At the HSE06 hybrid DFT level, Ti4CuAg5 (Amm2) shows a net magnetization of 0.5 μB/atom. At the r²SCAN+rVV10 level, the (110) surface of NiTaO4 (I41md) (4.6 Å film) shows a net magnetization of 0.2 μB/atom. According to DFT-LDA, Zr3VTe8 (No. 166) has a net magnetization of 0.1 μB/atom. At the r2SCAN meta-GGA level, Cu2BiO4 (No. 88) shows a net magnetization of 0.1 μB/atom. According to rVV10, a free-standing 2D crystal of CrGaSe3 (No. 36) (2 layers) has a net magnetization of 0.6 μB/atom. According to HSE06 hybrid DFT, Rh3Ni (No. 139) has a net magnetization of 0.5 μB/atom. At the HSE06 hybrid DFT level, a (110) film of BaCaZn (about 11 Å thick, with Eu for the outermost Ba) shows a net magnetization of 1.2 μB/atom. At the r2SCAN meta-GGA level, an ErIr2Si2(100) slab (No. 139) (4.0 Å film) shows a net magnetization of 0.6 μB/atom. At the HSE06 hybrid DFT level, Fe2Co2Ni3Au5 (No. 8) shows a net magnetization of 1.1 μB/atom. At the HSE06+D3(BJ) level, a free-standing 2D crystal of KOsOBr4 (No. 12) (1 layer) (remark: doubtful) shows a net magnetization of 0.1 μB/atom. According to HISS, the (010) surface of barium cobaltate (BaCoO3) (No. 63) (9.6 Å film) has a net magnetization of 0.6 μB/atom. According to rVV10, a sheet of MoVPt2Se8 (P2) (2 layers) has a net magnetization of 0.1 μB/atom. According to rVV10, a free-standing 2D crystal of Hf2V2S4TeSe3 has a net magnetization of 0.2 μB/atom. According to r2SCAN meta-GGA, Fe6Ga (No. 166) has a net magnetization of 2.2 μB/atom. At the r2SCAN meta-GGA level, the (11-20) surface of CsMnBiCl6 (P312) (3.4 Å film) shows a net magnetization of 0.6 μB/atom. At the r2SCAN meta-GGA level, HoCsSe2 (R-3m) shows a net magnetization of 1.0 μB/atom. At the r2SCAN meta-GGA level, Fe2Co3Ga (No. 10) shows a net magnetization of 1.7 μB/atom. According to DFT (PBEsol), EuZnAl3 (No. 22) has a net magnetization of 1.4 μB/atom. At the DFT (PBEsol) level, MnRu2As (No. 225) shows a net magnetization of 1.0 μB/atom. According to rVV10, a free-standing 2D crystal of neodymium tritelluride (NdTe3) (No. 63) (1 layer) has a net magnetization of 0.8 μB/atom. At the DFT (PBEsol) level, Co2PdNi4 (No. 166) shows a net magnetization of 0.9 μB/atom. At the HSEsol level, a NaNpCO5(100) slab (No. 31) (4.9 Å film) shows a net magnetization of 0.2 μB/atom. At the r2SCAN meta-GGA level, Co6Pd2FeNi (No. 38) shows a net magnetization of 1.5 μB/atom. According to r²SCAN+SOC, a EuHg3(0001) slab (No. 194) (5.0 Å film) (remark: not the ground state; doubtful) has a net magnetization of 1.9 μB/atom.